Simulation summary

| formula | space group | case | method | remark | result |
|---|---|---|---|---|---|
| Pb3SnS2Se2 | C2/m, no. 12 | - | SevenNet-0 (machine-learned potential) | - | volume 28 Å³/atom |
| Y6Ge2As3Se | P-1, no. 2 | neutral interstitial boron atom (B_i), relative to the pure elements, supercell of 36 atoms | DFT (PBEsol) | - | formation energy 0.2 eV |
| Pd4Al7Co | Immm | close pair | r2SCAN meta-GGA | - | shortest distance between the two Co atoms 2.642 Å |
| Y4Ge2N | I4/mmm, no. 139 | (001) surface, slab thickness = 22.6 Å | optB88-vdW | - | density of states within about 0.2 eV of the Fermi level 0.740 states/eV per atom |
| CaPd2GeSi | I4mm, no. 107 | - | HSE06 hybrid DFT | - | computed band gap 0.0 eV |
| palladium copper antimonide Pd12CuSb3 | P4/mmm, no. 123 | neutral palladium-site vacancy (VPd) (site 1 of 5), relative to the pure elements, supercell of 32 atoms | PET-MAD-S 1.6 (machine-learned potential) | - | formation energy 1.5 eV |
| intermetallic YZr2Ga | Cmcm, no. 63 | (001) surface, slab thickness = 8.3 Å | r2SCAN meta-GGA | - | density of states within about 0.2 eV of the Fermi level 1.050 states/eV per atom |
| yttrium gallium iodide YGaI | P-3m1, no. 164 | sheet, 2-layer slab | optB88-vdW | - | cleavage energy 0.3 J/m2 |
| barium yttrium copper germanide BaYCu2Ge2 | P-3m1, no. 164 | neutral germanium-site vacancy (VGe), 24-atom host supercell | optB88-vdW | - | density of states within about 0.4 eV of the Fermi level 0.426 states/eV per atom |
| intermetallic Ti3AuAl2 | Cmmm, no. 65 | - | DFT (PBEsol) | - | formation energy -0.5 eV/atom |
| intermetallic TaRhCu2Ni2 | Imm2, no. 44 | - | r2SCAN meta-GGA | - | transverse speed of sound in a polycrystal 2.966 km/s; elastic Debye temperature 428.4 K |
| tantalum gallium nitride Ta4Ga2N | Pbam, no. 55 | - | HSE06 hybrid DFT | doubtful: it includes the strain energy of another functional's geometry | formation energy -0.6 eV/atom |
| RuPtNiAl3 | P4mm | (110) surface, 6.4 Å film | r2SCAN meta-GGA | - | work function 4.9 eV |
| titanium vanadium aluminum carbide Ti4VAl2C3 | R3m, no. 160 | neutral titanium-site vacancy (v_Ti) (site 3 of 4), relative to the pure elements, supercell of 40 atoms | r2SCAN+D3(BJ)-ATM | - | formation energy 4.9 eV |
| RbGaSbH | P3m1 | neutral Ne interstitial, 36-atom cell, from the pure elements | TPSS | doubtful: it includes the strain energy of another functional's geometry | formation energy 0.8 eV |
| In4Al3PAs6 | R3m, no. 160 | mercury on the indium site (HgIn) (site 1 of 4), 1-in-12 replacement | rMS-RPBEl | doubtful: it includes the strain energy of another functional's geometry | substitution energy 1.2 eV |
| intermetallic Hf2FeCu | P4/mmm, no. 123 | (110) surface, slab thickness = 4.4 Å | r2SCAN meta-GGA | - | surface energy 1.9 J/m2 |
| intermetallic Mg4Cu5Zn | P4/mmm, no. 123 | (110) surface, slab thickness = 4.4 Å | r2SCAN meta-GGA | doubtful | density of states within about 0.2 eV of the Fermi level 0.418 states/eV per atom |
| mercury zinc telluride Hg3ZnTe4 | I-42m, no. 121 | (100) surface, slab thickness = 9.6 Å | HSE06 hybrid DFT | doubtful: it includes the strain energy of another functional's geometry | surface energy 0.4 J/m2 |
| cadmium mercury zinc telluride Cd2Hg2Zn3Te7 | Cm, no. 8 | neutral tellurium-site vacancy (VTe) (site 5 of 7), relative to the pure elements, supercell of 42 atoms | optB88-vdW | doubtful: it includes the strain energy of another functional's geometry | formation energy 1.0 eV |
| intermetallic Cr4Al | - | (110) film, approx. thickness: 9 Å, orientation: {310} (parent cubic basis) | r2SCAN meta-GGA | - | density of states within about 0.2 eV of the Fermi level 0.641 states/eV per atom |
| intermetallic Y5RuIr4 | P4/mmm, no. 123 | (110) surface, slab thickness = 4.8 Å | HSE12s | doubtful: it includes the strain energy of another functional's geometry | surface energy 1.4 J/m2 |
| hafnium tin germanide Hf6Sn2Ge | P-62m, no. 189 | (10-10) surface, slab thickness = 6.5 Å | SG4 | doubtful: it includes the strain energy of another functional's geometry | surface energy 2.1 J/m2 |
| CuMnSeTe | Cm | - | HSE06 hybrid DFT | - | density of states within about 0.4 eV of the Fermi level 0.365 states/eV per atom; largest spin moment on one atom 4.333 μB |